When monoclinic CaCuO₂ (space group C2/m, no. 12) is calculated with derived from the RPA on the spins' coupling (on r2SCAN+U's orbitals) (remark: too small to rank the orders), the energy gain of the best antiparallel spin arrangement over parallel alignment in the random phase approximation is 1 meV per magnetic atom.

When orthorhombic Mg₂VO₃ (space group Ibam, no. 72) is calculated with derived from the RPA on the spins' coupling (on r2SCAN+U's orbitals), the energy gain of the best antiparallel spin arrangement over parallel alignment in the random phase approximation is 213 meV per magnetic atom.